First-principles data

rVV10 predicts that ScGe$_2$SbTe$_5$ (P3m1) has a shear modulus (Hill average) of 21.04 GPa, a Young's modulus (Hill average) of 53.96 GPa, an elastic constant C11 of 76.75 GPa and an elastic constant C12 of 22.80 GPa.
PBEsol gives a (11$\bar{2}$0) slab of WTiC$_2$ (P$\bar{6}$m2) (thickness t = 7.2 Å) a surface energy of 2.47 J/m2.